Fe8Rh3Pt2Ni3 intermetallic [Amm2, no. 38] by SevenNet-0 (machine-learned potential) (remark: doubtful: it relaxed to a cell whose proportions differ from the given one's by over 8%) -> incompressibility 150 GPa